Calculated properties

dimolybdenum carbide (Mo<sub>2</sub>C) in Pbcn, interstitial Mn atom / optB86b-vdW on r2SCAN geometries (remark: not checked against measurements) / heat of solution of Mn from bulk manganese: 3.65 eV
TiC in Fm-3m, interstitial Ar, most stable site, Ar takes a site of C and pushes that atom out, Ar next to 6 Ti and 4 C, host C displaced off the lattice sites, Ar taken from Ar gas / r2SCAN meta-GGA (remark: not checked against measurements; the lowest interstitial has a host atom off its site, which may take a high barrier to reach) / heat of solution without zero-point correction: 9.39 eV / solution energy E<sub>sol</sub> including zero-point energy: 9.45 eV
ditantalum nitride (Ta<sub>2</sub>N) in P-31m, Cr incorporated on the Ta sublattice / r2SCAN meta-GGA (remark: not checked against measurements) / heat of solution of chromium (references: bulk Cr and bulk Ta): 1.40 eV
dinickel silicide (Ni<sub>2</sub>Si) in Pnma, In incorporated on the Ni sublattice, lowest-energy inequivalent site, rich limits bounded by the elemental phases or spontaneous vacancy formation, competing compounds not considered / r2SCAN meta-GGA (remark: not checked against measurements) / heat of solution of bulk indium at the Ni-rich limit: 3.02 eV / heat of solution of bulk indium at the Si-rich limit: 2.23 eV
an extra Au atom in amorphous Ta2N, relaxed from the largest voids, mean over sites / RPBE on r2SCAN geometries (remark: not checked against measurements; a learned potential made the glass; an estimate, as the glass settled further at some sites) / insertion energy relative to bulk Au: 0.61 eV
Ta5N6 in P63/mcm, H trapped at a vacancy of N, H next to 4 Ta, including the vacancy's formation, H taken from H2 gas, removed N referred to the pure element / PBEsol on rescaled r2SCAN geometries (remark: not checked against measurements; the real crystal is probably full of vacancies, unlike this ideal one) / heat of solution without zero-point correction: 2.23 eV / solution energy E<sub>sol</sub> with r²SCAN ZPE: 2.28 eV
rhodium silicide (RhSi) in Pnma, Os incorporated on the Rh sublattice, rich limits from the elemental reference phases or the onset of spontaneous vacancy formation, neglecting secondary compound phases / r2SCAN meta-GGA (remark: not checked against measurements) / heat of solution of bulk osmium at the Rh-rich limit: 1.01 eV / heat of solution of bulk osmium at the Si-rich limit: -0.68 eV
IrSi in Pnma, Br trapped at a vacancy of Ir, Br next to 6 Si and 1 Ir, including the vacancy's formation, Br taken from HBr with release of H2, removed Ir referred to the pure element / PBEsol on rescaled r2SCAN geometries (remark: not checked against measurements) / heat of solution without zero-point correction: 4.42 eV / solution energy E<sub>sol</sub> with r²SCAN ZPE: 4.42 eV
tantalum nitride (TaN) in P-6m2, Os incorporated on the Ta sublattice / r2SCAN meta-GGA (remark: not checked against measurements) / heat of solution of osmium (references: bulk Os and bulk Ta): 4.96 eV
ZrB2 in P6/mmm, Li on Zr's site / PBEsol on r2SCAN geometries (remark: not checked against measurements; may not be converged with the cell's size) / heat of solution of lithium (references: bulk Li and bulk Zr): 3.29 eV
SiO<sub>2</sub> (amorphous, ordinary density, from bond switching), one NO molecule, guest in the most stable position of one cell, its centre 3.1 Å from the nearest atom of the empty glass, nearest guest–host pair O–O at 2.92 Å / PBE0-D3(BJ) on r2SCAN+rVV10 geometries (remark: not checked against measurements; the glass is a bond-switching model; the search can miss sites where the gas takes an electron or reacts) / solution energy (relative to the free gas, negative if bound): -0.27 eV
interstitial Rh in amorphous MgSiO<sub>3</sub>, charge state q = 0, lowest-energy site per supercell, averaged over supercells / r2SCAN+rVV10 on r2SCAN geometries (remark: not checked against measurements; a learned potential made the glass; the glass settled further in some cells) / insertion energy relative to bulk Rh: 3.10 eV / formation energy with μ_Rh set to the energy of an isolated Rh atom: -2.69 eV